With RPBE, we obtain for N interstitial at the Σ3 (112)[1-10] symmetric tilt grain boundary in CsCl-type RhAl (solute coverage of one atom per 0.87 nm²) (remark: not checked against measurements) a segregation energy from an interstitial site in bulk RhAl (negative if bound) (most stable site) of -1.83 eV. With PBEsol, we obtain for interstitial N at the coincidence interface of RhAl(110) with O-terminated α-quartz SiO2(0001) (one solute atom per 1.25 nm², matched at 10:6 surface cells, rotated by 0°, SiO2 strained by 0.9% and -1.1%) (remark: not checked against measurements; an idealized interface, with no sites tried inside the SiO2; the partner has distorted) a segregation energy from an interstitial site in bulk RhAl (negative if bound) (most stable site) of -3.26 eV.